## IrZnIn [Pnma], (102) surface
r²SCAN results
surface energy γ: 1.2 J/m^2

## AlSiCN [P3m1, No. 156], (10-11) face
r²SCAN results
remark: may be polar
surface energy γ: 3.3 J/m^2

## Y3IrO [Cmcm], (010) surface
r2SCAN+rVV10 results
surface energy γ: 1.1 J/m^2

## NaCuTe2 [P2_1/c, No. 14], (100) face
r²SCAN results
surface energy γ: 0.2 J/m^2

## SrCeO3 [Pnma, No. 62], (112) face
r²SCAN results
surface energy γ: 0.9 J/m^2

## AlGe [P-1], (001) surface
r²SCAN results
remark: perhaps lowered by a distortion
surface energy γ: 0.4 J/m^2

## Ca2TaN3 [C2/c, No. 15], (10-1) face
r²SCAN results
surface energy γ: 1.2 J/m^2

## K3Cu3P2 [R-3m], (0001) surface
r2SCAN+rVV10 results
surface energy γ: 0.4 J/m^2